Calculated properties

formula  space group  system  method  remark  result  expt.
tetragonal CuInSiS4  I-4, no. 82  -  r²SCAN+rVV10  -  net magnetization 0.0 Bohr magnetons per atom  -
monoclinic Cu16Fe8SnSi7Se32  C2, no. 5  -  r2SCAN meta-GGA  -  elastic shear modulus 28 GPa; modulus of elasticity 74 GPa  -
monoclinic Rb2Ti2Se5  C2/c, no. 15  -  r²SCAN+rVV10  -  K0 29 GPa  -
orthorhombic Cs10AsPS8Cl4  Imm2, no. 44  -  HSEsol  -  net magnetization 0.0 Bohr magnetons per atom  -
chalcopyrite zinc tin antimonide  -  (114)-oriented surface  r2SCAN meta-GGA  may be polar  surface energy σ 0.6 J/m^2  -
LiMgPtSb  F-43m  -  r²SCAN+rVV10  -  net magnetization 0.0 Bohr magnetons per atom  -
trigonal Sc2HfN3  P-3m1, no. 164  -  r2SCAN meta-GGA  -  net magnetization 0.0 Bohr magnetons per atom  -
orthorhombic Ca4Au3Ga  Pmm2, no. 25  (012)-oriented surface  the study of adsorption in HSE06 (starting from r²SCAN's structures)  -  energy of hydrogen adsorption with the Heyd–Scuseria–Ernzerhof (HSE06) functional -0.686 eV  -
Ho3GaO6  Cmc21  -  HSE06 hybrid DFT  4f levels left out  computed direct gap Eg^dir 5.47 eV; bandgap calculated with spin–orbit coupling (SOC) 5.33 eV  -
calcite-type vanadium(III) borate  -  (10-14)-oriented surface  r²SCAN+U+rVV10  -  surface energy σ 1.3 J/m^2  -
wolframite-type scandium orthoniobate  -  -  r²SCAN+rVV10  -  elastic shear modulus 69 GPa; modulus of elasticity 184 GPa  -
NdZnGa3  I4mm  -  r2SCAN meta-GGA  -  ρ 7.26 g/cm³; energy above the convex hull of competing phases 11 meV per atom; Fermi-level density of states 0.17 per eV per atom  -
monoclinic CrVS3  P21/m, no. 11  -  r2SCAN meta-GGA  -  atomic volume 17 Å3/atom  -
spinel cobalt rhodium oxide  -  -  r²SCAN+U  -  enthalpy of formation -1.1 eV per atom  -
β-triboron silicide  -  -  TASK  -  computed Eg^dir − Eg (TASK) 0.04 eV  -
cubic Ti6ZnSb  Pm-3, no. 200  (211)-oriented surface  r2SCAN meta-GGA  -  surface energy σ 1.7 J/m^2  -
orthorhombic TmFe2Al  Pmma, no. 51  (001)-oriented surface  r2SCAN meta-GGA  -  adsorption energy of intact H2O (r²SCAN) -0.85 eV  -
monoclinic SnSi2O6  C2/c, no. 15  interstitial Se  r²SCAN, against HSE06's band edges  -  donor CTL below the CB minimum 2.05 eV; acceptor charge transition level referenced to the VBM 4.40 eV; deepest defect transition level, from the nearer of the VBM and CBM 2.53 eV  -
cadmium silicon diphosphide chalcopyrite  -  -  TASK  -  computed Eg^dir − Eg (TASK) 0.00 eV  -
rhombohedral Sc4Te2Se  R-3m, no. 166  -  PBEsol, for its lowest face  -  surface energy 0.44 J/m^2; WF 3.51 eV  -
triclinic Bi17Sc6O33(BO3)  P1, no. 1  -  r²SCANh  -  computed direct gap Eg^dir 3.51 eV; bandgap calculated with spin–orbit coupling (SOC) 3.22 eV; ρ 7.68 g/cm³  -
Re2Fe3Al4  C2/m  (11-3) surface  r2SCAN meta-GGA  -  surface energy σ 2.0 J/m^2  -
monoclinic ScZr2Te4  C2/m, no. 12  -  r2SCAN meta-GGA  -  computed energy gap 0.0 eV  -
orthorhombic Y2PtS  Cmcm, no. 63  -  r2SCAN meta-GGA  -  elastic shear modulus 46 GPa; modulus of elasticity 119 GPa  -
orthorhombic Bi2Sn2S5  Pnma, no. 62  -  r²SCAN+rVV10  -  ρ 6.02 g/cm³; energy above the convex hull of competing phases 32 meV per atom; cohesive energy of the solid 3.50 eV per atom  -
Ca2ZnAsN  P4/mmm  (101) surface  r²SCAN+rVV10  -  valence band maximum below the vacuum level 3.0 eV  -
Sc2C  P-3m1  -  r²SCAN+rVV10  -  net magnetization 0.0 Bohr magnetons per atom  -
monoclinic Mn5Si  C2/m, no. 12  -  r2SCAN meta-GGA  -  net magnetization 0.1 Bohr magnetons per atom  -
NiAs-type BaO  P63/mmc  -  HSE06 hybrid DFT  -  computed direct gap Eg^dir 3.84 eV  BaO (NaCl type, Fm-3m): smallest direct gap 3.98 eV (single crystal, 2 K, direct gap at X point)
double perovskite Sr2CaTeO6  -  (001)-oriented surface  r2SCAN meta-GGA  from the mean of two faces 1.1 eV apart; about 1.5 eV less on a face of like energy  E_vac − E_CBM (semilocal DFT) 0.98 eV; ionization potential (semilocal DFT) 5.39 eV  -
orthorhombic Ti7RuV16O32  I222, no. 23  -  HSE06 hybrid DFT  -  enthalpy of formation -2.7 eV per atom  -
monoclinic GeVTe6  C2/m, no. 12  -  r2SCAN meta-GGA  -  atomic volume 31 Å3/atom  -